Calculations on the ligand transfer F* + SiCl4 → Cl* + SiFCl3, which hands Cl to a top Sn atom (originally bonded to 6 F) on SnF4(001) (1.65 nm² cell) with r2SCAN+rVV10 (remark: not checked against measurements) yield an adsorption energy before reaction (negative if bound) of -0.36 eV, a reaction energy (from the separated reactants to the separated products) of -0.84 eV, a reaction energy (from the separated reactants to the adsorbed products, before desorption) of -1.27 eV and a desorption energy of the gaseous product of 0.43 eV.
Calculations on the etch step (*O)2(*SiF)SiF + HF(g) → (*O)(*SiF)SiF2 + *OH (HF breaking the Si-O back bond; O inserted in two of its back bonds) on (2×1)-reconstructed Si(100) surface with each dimer atom capped by a single F (lateral cell size: 1.18 nm²) with rev-vdW-DF2//r2SCAN+rVV10 (remark: not checked against measurements) yield an adsorption energy before reaction (negative if bound) of -0.30 eV and a reaction energy (from the separated reactants to the product) of -0.59 eV.
With HSE06-D3(BJ)//r2SCAN+rVV10, we obtain for the ligand transfer F* + Si(CH3)4 → CH3* + SiF(CH3)3, which hands CH3 to a top In atom (originally bonded to 6 F) on InF3(01-12) (1.17 nm² cell) (remark: not checked against measurements) an adsorption energy before reaction (negative if bound) of -0.43 eV, a reaction energy (from the separated reactants to the separated products) of -0.09 eV, a reaction energy (from the separated reactants to the adsorbed products, before desorption) of -1.07 eV and a desorption energy of the gaseous product of 0.98 eV.
Calculations on the reaction C2H2(g) → C2H2* (addition to dangling bonds; one C atom bonds to the bare site) at a bare C atom on (111) surface of diamond covered with hydrogen except at the reaction site (H adsorbed on a neighbouring C atom, 0.88 nm² slab cell) with rev-vdW-DF2//r2SCAN+rVV10 (remark: not checked against measurements) yield an adsorption energy before reaction (negative if bound) of -0.21 eV and a reaction energy (from the separated reactants to the product) of -0.95 eV.
Calculations on the reaction O-Ti(NMe2)3* + H2O → O-Ti(NMe2)2(OH)* + HNMe2 (co-reactant's ligand exchange; following O-H* + Ti(NMe2)4 → O-Ti(NMe2)3* + HNMe2; the grafted Ti is bonded to two O of the surface) on amorphous InGaZnO4 with 6.9 OH groups per square nanometer (1.16 nm² simulation cell) with HSE06-D3(BJ)//r2SCAN+rVV10 (remark: not checked against measurements; one patch of a glass that a learned potential made) yield an adsorption energy before reaction (negative if bound) of -0.97 eV, a reaction energy (from the separated reactants to the separated products) of 0.04 eV, a reaction energy (from the separated reactants to the separated products, at the best site found) of -0.56 eV, a reaction energy (from the separated reactants to the adsorbed products, before desorption) of -0.41 eV and a desorption energy of the gaseous product of 0.45 eV.
Calculations on the ligand transfer F* + Hacac → acac* + HF, which hands acac to a top Al atom (originally bonded to 2 O and 2 F) on fluorine-passivated α-Al2O3(0001) with 10.2 fluorine atoms per nm² (in-plane supercell area: 1.37 nm2) with RPBE//r2SCAN+rVV10 (remark: not checked against measurements; the starting site has a lower form) yield an adsorption energy before reaction (negative if bound) of -0.51 eV, a reaction energy (from the separated reactants to the separated products) of -0.38 eV, a reaction energy (from the separated reactants to the adsorbed products, before desorption) of -0.49 eV and a desorption energy of the gaseous product of 0.11 eV.
With RPBE//r2SCAN+rVV10, we obtain for the reaction SiH3CH3(g) → SiH2CH3* + H* (dissociative adsorption) at the two atoms of one dimer (bare Ge and bare Ge) on clean Si(001)-2×1, with its top layer of Ge (2.36 nm² cell) (remark: not checked against measurements) an adsorption energy before reaction (negative if bound) of 0.15 eV and a reaction energy (from the separated reactants to the product) of -0.86 eV.
Calculations on the reaction H2 → H* + H* (dissociative adsorption) on bare Mo(110) facet (1.12 nm² simulation cell) with r2SCAN+rVV10 (remark: not checked against measurements) yield an adsorption energy before reaction (negative if bound) of -0.50 eV and a reaction energy (from the separated reactants to the product) of -1.63 eV.
Calculations on the reaction GaH(g) + H* → GaH2* (insertion in a surface bond) at a surface Al atom on H-covered AlN(0001) (H on three top atoms in four, 1.00 nm² cell) with rev-vdW-DF2//r2SCAN+rVV10 (remark: not checked against measurements) yield an adsorption energy before reaction (negative if bound) of -2.52 eV and a reaction energy (from the separated reactants to the product) of -2.51 eV.
With HSE06-D3(BJ)//r2SCAN+rVV10, we obtain for the reaction SiH3CH3(g) → SiH2CH3* + H* (dissociative adsorption) at the two atoms of one dimer (bare Ge and bare Ge) on clean (001) surface of germanium with 2×1 periodicity (2.56 nm² simulation cell) (remark: not checked against measurements) an adsorption energy before reaction (negative if bound) of -0.64 eV and a reaction energy (from the separated reactants to the product) of -1.69 eV.
Calculations on the reaction SiHCl3(g) → SiHCl2* + Cl* (dissociative adsorption) at the two atoms of one dimer (bare Si and bare Si) on otherwise H-covered Si(001)-2×1, with one Ga atom just under the site (2.36 nm² cell) with r2SCAN+rVV10 (remark: not checked against measurements) yield an adsorption energy before reaction (negative if bound) of -0.36 eV and a reaction energy (from the separated reactants to the product) of -1.70 eV.
With ωB97M-V//r2SCAN+rVV10, we obtain for the reaction O-H* + WF6 → O-WF5* + HF (first ligand exchange) on α-cristobalite SiO2(101) with 4.9 single Si-OH groups per nm² (1.63 nm² simulation cell) (remark: not checked against measurements) an adsorption energy before reaction (negative if bound) of -0.35 eV, a reaction energy (from the separated reactants to the separated products) of -0.14 eV, a reaction energy (from the separated reactants to the separated products, at the best site found) of -0.21 eV, a reaction energy (from the separated reactants to the adsorbed products, before desorption) of -0.29 eV and a desorption energy of the gaseous product of 0.15 eV.
With HSE06-D3(BJ)//r2SCAN+rVV10, we obtain for the reaction Ge2H6(g) → GeH3* + GeH3* (dissociative adsorption) at the two atoms of one dimer (bare Si and bare Si) on hydrogen-covered Si(001)-(2×1) surface, apart from the reaction site, with one antimony atom directly underneath that site (2.36 nm² simulation cell) (remark: not checked against measurements) an adsorption energy before reaction (negative if bound) of -0.64 eV and a reaction energy (from the separated reactants to the product) of -1.80 eV.
With ωB97M-V//r2SCAN+rVV10 with a CCSD(T) cluster correction, we obtain for the reaction CH3(g) + H* → CH4(g) (abstraction by a radical) at a surface Si atom on H-covered 4H-SiC(0001) (0.98 nm² cell) (remark: not checked against measurements) an adsorption energy before reaction (negative if bound) of -0.10 eV, a reaction energy (from the separated reactants to the separated products) of -0.72 eV, a reaction energy (from the separated reactants to the adsorbed products, before desorption) of -0.82 eV and a desorption energy of the gaseous product of 0.11 eV.
With r2SCAN+rVV10, we obtain for the etch step (*N)Si(OH)3 + H2O(g) → *NH + Si(OH)4(g) (H2O breaking the last Si-N back bond; once the site has reacted with 2 H2O) on amorphous Si3N4 with 4.3 NH2 and 4.3 NH per nm² (at the Si that starts bonded to O at 1.62, O at 1.64, O at 1.64 and N at 1.75 Å, whose 1.75 Å bond breaks, 1.16 nm² cell) (remark: not checked against measurements; one patch of a glass that a learned potential made; one site of one small amorphous model; the surface is metastable, as it has a lower form) an adsorption energy before reaction (negative if bound) of -0.51 eV.
Calculations on the reaction O-Zr(NMe2)3* + O3 → O-Zr(NMe2)2(NMeCH2-OOOH)* (oxidant's insertion; following O-H* + Zr(NMe2)4 → O-Zr(NMe2)3* + HNMe2; the grafted Zr is bonded to two O of the surface) on hydroxylated monoclinic ZrO2(-111) surface with a bridging OH density of 4.5 nm⁻² (1.33 nm² simulation cell) with rev-vdW-DF2//r2SCAN+rVV10 (remark: not checked against measurements; an electron probably moves on adsorption; the surface has already gained unpaired spins) yield an adsorption energy before reaction (negative if bound) of -1.46 eV.